First-principles data

crystal  symmetry  case  functional  remark  γ_surf [J/m2]
BaLa₂Cl₈  C2/m  (100)-oriented surface, 12.6 Å thin film  MACE-MPA-0 (machine-learned potential)  -  0.15
MgZnSSe  P3m1  (112̄0)-oriented surface, 8.1 Å thin film  LDA  -  0.47
Ti₂VCN₂  P3m1  (112̄0)-oriented surface, 8.9 Å thin film  SevenNet-l3i5 (machine-learned potential)  -  2.45
hexagonal close-packed Rh  -  (0001)-oriented surface, 8.7 Å thin film  MACE-MPA-0 (machine-learned potential)  -  1.80
SnGeSeTe  R3m  (112̄0)-oriented surface, 4.2 Å thin film  r²SCAN+rVV10  doubtful: it includes the strain energy of another functional's geometry  0.30
NiRhCuAl  Pmm2  (110) surface, 8.6 Å film  PBE  doubtful: it includes the strain energy of another functional's geometry  1.29
Sc₂AlAs₃  Immm  (001)-oriented surface, 11.5 Å thin film  LDA  doubtful: it includes the strain energy of another functional's geometry  1.36
half-Heusler TiNiSn  -  (110)-oriented surface, 8.3 Å thin film  PBEsol  -  2.08